DFT results

compound  space group  method  remark  result  experiment
2H-WS₂  #194  r2SCAN+rVV10  -  calculated Eg 1.14 eV  band gap 1.4 eV (indirect, bulk)
ZnMnP  P4/nmm  r2SCAN meta-GGA  without LO-TO splitting  maximum zone-center phonon frequency (no LO-TO splitting) 372 cm⁻¹  -